Computed values

Task: estimate the DFT (PBEsol) result for the (110) surface of Zr4VCN4 [I4mm] (4.5 Å film).
Answer: magnetic moment per atom 0.00 μB per atom

Task: estimate the r2SCAN+SOC result for a Zr dopant on a Hf site (ZrHf) in HfIrCuAl [F4̄3m] (substitution level 1/8).
Answer: substitutional energy 0.09 eV